DFT results

Fe2Co2PtNi3 [P4mm, No. 99], -1% uniaxial strain along [001] / PBE / lattice parameter along the a axis 3.642 angstrom / length of lattice vector c 7.101 angstrom / density ρ 10.59 g/cm³ / mean nearest-neighbour (NN) spacing 2.501 angstrom / smallest first-neighbour distance of iron 2.471 angstrom / longest Fe bond length in the first coordination shell 2.632 angstrom
W3Mo3PtAg [Pmmm, No. 47] / r2SCAN / lattice parameter along the a axis 3.965 angstrom / cell parameter along the b axis 3.990 angstrom / length of lattice vector c 7.904 angstrom / density ρ 15.17 g/cm³ / mean nearest-neighbour (NN) spacing 2.794 angstrom
CoNi2Ge6 [I4/mmm, No. 139], -1% biaxial strain in the (001) plane / PBE / lattice parameter along the a axis 4.009 angstrom / length of lattice vector c 17.37 angstrom / density ρ 7.282 g/cm³ / mean nearest-neighbour (NN) spacing 2.461 angstrom / smallest first-neighbour distance of nickel 2.472 angstrom / longest Ni bond length in the first coordination shell 2.493 angstrom
Ni3Cu3Sn2 [Amm2, No. 38], -4.5% biaxial strain in the (001) plane / PBE / lattice parameter along the a axis 4.120 angstrom / cell parameter along the b axis 5.203 angstrom / length of lattice vector c 9.959 angstrom / density ρ 9.398 g/cm³ / mean nearest-neighbour (NN) spacing 2.544 angstrom / smallest first-neighbour distance of tin 2.603 angstrom
TaMoS2Se2 [P-6m2], +2.4% biaxial strain in the (0001) plane / PBE+D3(BJ) / lattice parameter along the a axis 3.369 angstrom / length of lattice vector c 12.21 angstrom / density ρ 6.902 g/cm³ / mean nearest-neighbour (NN) spacing 2.513 angstrom / smallest first-neighbour distance of molybdenum 2.544 angstrom / longest Mo bond length in the first coordination shell 2.544 angstrom
Zr2FeAl [Pbcm] / PBE / lattice parameter along the a axis 5.414 angstrom / cell parameter along the b axis 10.36 angstrom / length of lattice vector c 5.158 angstrom
AuAg3In2 [P-6m2], +3.6% biaxial strain in the (0001) plane / PBEsol / lattice parameter along the a axis 4.897 angstrom / length of lattice vector c 5.624 angstrom / density ρ 10.67 g/cm³ / mean nearest-neighbour (NN) spacing 2.804 angstrom / smallest first-neighbour distance of silver 2.787 angstrom / longest Ag bond length in the first coordination shell 3.163 angstrom
Pd2GeSi [P21/m, No. 11] / PBE / lattice parameter along the a axis 5.741 angstrom / cell parameter along the b axis 3.504 angstrom / length of lattice vector c 6.299 angstrom / density ρ 8.218 g/cm³ / mean nearest-neighbour (NN) spacing 2.479 angstrom / β angle of the conventional unit cell 90.03 deg
GaAlP2 [P3m1], +3% uniaxial strain along [0001] / LDA / lattice parameter along the a axis 3.801 angstrom / length of lattice vector c 6.485 angstrom / density ρ 3.247 g/cm³ / mean nearest-neighbour (NN) spacing 2.352 angstrom / smallest first-neighbour distance of phosphorus 2.350 angstrom / longest P bond length in the first coordination shell 2.409 angstrom
In2TeS [Ima2], at 4 GPa / r2SCAN / lattice parameter along the a axis 6.693 angstrom / cell parameter along the b axis 7.925 angstrom / length of lattice vector c 7.952 angstrom / density ρ 6.131 g/cm³ / mean nearest-neighbour (NN) spacing 2.770 angstrom / smallest first-neighbour distance of tellurium 2.794 angstrom
Li6In5Al [P3m1, No. 156], at 5 GPa / PBE / lattice parameter along the a axis 4.646 angstrom / length of lattice vector c 11.31 angstrom / density ρ 5.051 g/cm³ / mean nearest-neighbour (NN) spacing 2.782 angstrom / smallest first-neighbour distance of indium 2.739 angstrom / longest In bond length in the first coordination shell 3.363 angstrom
PtNi3Si4 [Pm, No. 6], -0.8% biaxial strain in the (001) plane / PBEsol / lattice parameter along the a axis 5.188 angstrom / cell parameter along the b axis 3.382 angstrom / length of lattice vector c 11.43 angstrom / density ρ 8.011 g/cm³ / mean nearest-neighbour (NN) spacing 2.301 angstrom / smallest first-neighbour distance of nickel 2.218 angstrom
SnZnO2 [P21/m] / PBE+D3(BJ) / lattice parameter along the a axis 4.807 angstrom / cell parameter along the b axis 3.434 angstrom / length of lattice vector c 7.396 angstrom / density ρ 5.961 g/cm³ / mean nearest-neighbour (NN) spacing 2.057 angstrom / β angle of the conventional unit cell 99.54 deg
TiTa2Al9 [Fmmm, No. 69], +1.5% biaxial strain in the (001) plane / PBEsol / lattice parameter along the a axis 5.487 angstrom / cell parameter along the b axis 8.660 angstrom / length of lattice vector c 16.15 angstrom / density ρ 5.647 g/cm³ / mean nearest-neighbour (NN) spacing 2.686 angstrom / smallest first-neighbour distance of titanium 2.665 angstrom
SnSi3CGe3 [Cm], +1% biaxial strain in the (100) plane / PBEsol / lattice parameter along the a axis 12.52 angstrom / cell parameter along the b axis 3.873 angstrom / length of lattice vector c 6.701 angstrom / density ρ 4.491 g/cm³ / mean nearest-neighbour (NN) spacing 2.196 angstrom / smallest first-neighbour distance of tin 2.311 angstrom
InGaAl2O6 [R3, No. 146], +0.8% biaxial strain in the (0001) plane / PBE / lattice parameter along the a axis 5.110 angstrom / length of lattice vector c 13.43 angstrom / density ρ 5.489 g/cm³ / mean nearest-neighbour (NN) spacing 1.935 angstrom / smallest first-neighbour distance of oxygen 1.896 angstrom / longest O bond length in the first coordination shell 2.104 angstrom
WO3 [P-421m, No. 113] / PBE / lattice parameter along the a axis 7.650 angstrom / length of lattice vector c 3.923 angstrom / density ρ 6.707 g/cm³ / mean nearest-neighbour (NN) spacing 1.810 angstrom / smallest first-neighbour distance of tungsten 1.788 angstrom / longest W bond length in the first coordination shell 2.144 angstrom; vs expt.: WO3 (P21/c): density 7.16 g/cm³
B2NP [P3m1, No. 156], at 3 GPa / r2SCAN+D3(BJ) / lattice parameter along the a axis 2.694 angstrom / length of lattice vector c 18.20 angstrom / density ρ 2.901 g/cm³ / mean nearest-neighbour (NN) spacing 1.677 angstrom / smallest first-neighbour distance of phosphorus 1.797 angstrom / longest P bond length in the first coordination shell 1.913 angstrom
InLiO [P4/mmm, No. 123] / PBEsol / lattice parameter along the a axis 2.983 angstrom / length of lattice vector c 4.461 angstrom / density ρ 5.762 g/cm³ / mean nearest-neighbour (NN) spacing 2.150 angstrom
PrFe6Ge6 [Cmcm, No. 63] / PBE / lattice parameter along the a axis 8.250 angstrom / cell parameter along the b axis 17.87 angstrom / length of lattice vector c 5.153 angstrom
Hg3Sn2Se2Te3 [I4mm], at 2 GPa / PBE / lattice parameter along the a axis 4.245 angstrom / length of lattice vector c 30.59 angstrom / density ρ 8.313 g/cm³ / mean nearest-neighbour (NN) spacing 2.925 angstrom / average nearest-neighbor distance at the 6-coordinate Hg site 3.019 angstrom
W3MoO12 [Pmm2, No. 25] / PBEsol / lattice parameter along the a axis 5.302 angstrom / cell parameter along the b axis 10.60 angstrom / length of lattice vector c 3.956 angstrom / density ρ 6.267 g/cm³ / mean nearest-neighbour (NN) spacing 1.818 angstrom
B1 CdO / PBEsol / lattice parameter along the a axis 4.686 angstrom / density ρ 8.287 g/cm³ / mean nearest-neighbour (NN) spacing 2.343 angstrom; vs expt.: a = 4.698 Å (cubic), density 8150 kg/m³ (cubic, 298 K)
TiNb2CN2 [I4mm, No. 107], -1.6% uniaxial strain along [001] / PBE / lattice parameter along the a axis 3.119 angstrom / length of lattice vector c 12.95 angstrom / density ρ 7.215 g/cm³ / mean nearest-neighbour (NN) spacing 2.126 angstrom / smallest first-neighbour distance of niobium 2.162 angstrom / longest Nb bond length in the first coordination shell 2.236 angstrom